DFT results

Formula & Symmetry & Theory & Remark & Result \\
\hline
RbK3I4Br2Cl2 & P1 & DFT-r2SCAN & - & vt (polycrystal) 1.091 km/s; Debye characteristic temperature from elastic data 106.2 K \\
rhombohedral FrBiF6 & No. 148 & SOGGA & without LO-TO splitting & ω_max(Γ) 531 1/cm \\